Simulation summary

[HSE06 (partly with r²SCAN force constants) + T-matrix and Boltzmann transport] ZnInGaO4 [R3m], K on In's site, ordered model, charge -2, no free-carrier scattering, 1e20 defects/cm³ (remark: the same calculation in r2SCAN missed its lab check on dopants that give free carriers; the defect's scattering is probably a little low; the real, disordered material conducts heat much less well): defect contribution to the mean phonon scattering rate at 0.5 THz = 0.027 ns⁻¹, defect contribution to the mean phonon scattering rate at 1 THz = 0.37 ns⁻¹, defect contribution to the mean phonon scattering rate at 1.5 THz = 1.7 ns⁻¹, defect contribution to the mean phonon scattering rate at 2 THz = 4.2 ns⁻¹, defect contribution to the mean phonon scattering rate at 3 THz = 48 ns⁻¹, defect contribution to the mean phonon scattering rate at 4 THz = 46 ns⁻¹